First-principles data

Formula; System; Functional; Remark; Result
OH/H-terminated Ge(100)-(2×1) (one of each per dimer, all OH on the same side of the dimer row); band of the O-H stretch of OH bonded to Ge (one mode per cell) at the reacting site after the step O-H* + Hf(NEtMe)4 → O-Hf(NEtMe)3* + HNEtMe, 1.3 nm² supercell; rev-vdW-DF2; the product may have lower forms; band position (harmonic approximation) 3576 cm^-1
5-cation-layer unsupported (011) slab of polar Pmn2_1 HfO2; hkl for a 3.4 × 5.1 × 3.8 Å cell, ε_biax = +1.5%, bare; r²SCAN+rVV10; not checked against measurements; "average bond distance in metal layer 1 counting from the positively polarised surface 2.124 Å; average bond distance in metal layer 2 counting from the positively polarised surface 2.129 Å; average bond distance in metal layer 3 counting from the positively polarised surface 2.131 Å; average bond distance in metal layer 4 counting from the positively polarised surface 2.129 Å; average bond distance in metal layer 5 counting from the positively polarised surface 2.124 Å"
interstitial O in amorphous InGaZnO4 of low density (5.24 g/cm³); charge -2, as an oxide ion, with O bonded to Zn at 1.95 Å, In at 2.11 Å, In at 2.20 Å; DFT (r2SCAN); a learned potential made the glass; "harmonic wavenumber of the highest localised defect vibration (host immobilised) 527 cm^-1; q_Bader of that O -1.28 e"
thermal ALD of CoAl on Al/Co-terminated CoAl(110) from CoCp2, then AlI3, then H2; doses: 10 Pa for 2 s then 100 Pa for 10 s then 100 Pa for 10 s, with 5 s purges; a mean-field microkinetic model on r²SCAN+rVV10//rev-vdW-DF2 (worse than guessing on published processes); "this model missed its lab check; the model has no sink for the precursor's carbon, so any that stays limits growth; the slab's lower magnetic state isn't used; self-limited growth, off the film's composition; not yet steady"; "net number of Al atoms deposited per unit area per cycle at 300 °C 0.00 atoms/nm²; net number of Co atoms deposited per unit area per cycle at 300 °C 0.30 atoms/nm²"